Computed values

AlB2N3 [I-4m2] (+0.75% isotropic strain within the (110) plane) was studied in r²SCAN, where its strain-induced change in total energy equals 1.412 meV/atom and its mean in-plane normal stress in the tension-positive convention equals 4.469 GPa. pyrite-type lead dioxide [Pa-3] (shear strain of +4.5% between the [110] and [001] directions) was studied in PET-MAD-S 1.6+D3(BJ) (machine-learned potential), where its strain-induced change in total energy equals 6.103 meV/atom and its shear stress component equals 3.424 GPa. Within HISS, Ir5Al4Ge [P4/mmm] (-1% [110] uniaxial strain) (remark: doubtful) is found to have a strain-induced change in total energy of 1.316 meV/atom. Within r2SCAN+D3(BJ), HfRuI6 [P-31m] (biaxially strained by +1.5% in the (0001) plane, cell otherwise fixed) is found to have a strain-induced change in total energy of 1.194 meV/atom and a mean in-plane normal stress in the tension-positive convention of 0.319 GPa. Lu10CuAu [I4/mmm] (+2.4% uniaxial strain along [001], other dimensions held) was studied in PET-OMAD-S (machine-learned potential), where its strain-induced change in total energy equals 3.108 meV/atom and its stress along the uniaxial loading direction (positive for tension) equals 1.668 GPa. Within SevenNet-0 (machine-learned potential), wolframite nickel tungstate (-2% isotropic strain within the (001) plane) (remark: not the ground state) is found to have a strain-induced change in total energy of 5.994 meV/atom and a mean in-plane normal stress in the tension-positive convention of -4.330 GPa. Within GGA-PBEsol, MgBeZn2Te4 [R3m] (-2.4% isotropic strain within the (10-10) plane) is found to have a strain-induced change in total energy of 9.096 meV/atom and a mean in-plane normal stress in the tension-positive convention of -2.230 GPa. Within GGA-PBEsol, triclinic CaGe2O5 (-2% isotropic strain within the (100) plane) (remark: doubtful: two programs disagree under PBEsol) is found to have a strain-induced change in total energy of 8.244 meV/atom.